Computed values

With PBE, we obtain for Sr<sub>2</sub>MgWO<sub>6</sub> (I4/m) (at p = 20 GPa) (remark: doubtful) a lowest zone-centre optic mode frequency (negative when imaginary) of 77.39 cm-1.
Calculations on buetschliite (K<sub>2</sub>CaC<sub>2</sub>O<sub>6</sub>) (+3% strain applied along the [1-100] axis) with PBEsol+D3 yield an energy relative to the unstrained structure of 3.458 meV/atom and a tension-positive uniaxial stress of 2.787 GPa.
With vdW-DF2, we obtain for Ba<sub>2</sub>SrTi<sub>3</sub>O<sub>9</sub> (P-3m1) an average electron effective mass of 0.62 m_0.
With PBE+D3(BJ), we obtain for WMoS<sub>2</sub>Se<sub>2</sub> (Cm) (biaxially strained by -0.5% in the (100) plane) a unit cell dimension a of 25.52 angstrom, a cell length b of 3.197 angstrom, a lattice parameter c of 5.533 angstrom, a ρ<sub>calc</sub> of 7.552 g cm⁻³, a mean NN distance of 2.443 angstrom and a minimum first-shell distance around Mo of 2.401 angstrom.
With r²SCAN, we obtain for HfIr<sub>3</sub> (Pm-3m) a ρ<sub>calc</sub> of 20.47 g cm⁻³, a unit cell dimension a of 3.942 angstrom and an average Ir-site bond length (12 nearest neighbors) of 2.788 angstrom. In experiments on it, a = 3.935 Å (L1_2).
With PET-OMat-S (machine-learned potential), we obtain for C (Fd-3m) (-1% biaxial strain in the (001) plane) an energy relative to the unstrained structure of 4.169 meV/atom and an average in-plane stress (σ<sub>xx</sub> + σ<sub>yy</sub>)/2 (tensile > 0) of -11.66 GPa.
With r2SCAN+rVV10, we obtain for Sn5CdO6 (P4mm) a density of states N(E) averaged over approximately E<sub>F</sub> ± 0.4 eV of 0.147 states/eV per atom.
With r²SCAN, we obtain for WGeSi (C2/m) (+2.4% biaxial strain in the (010) plane) a longest Ge bond length in the first coordination shell of 2.871 angstrom and a (010) out-of-plane strain of -1.181 %.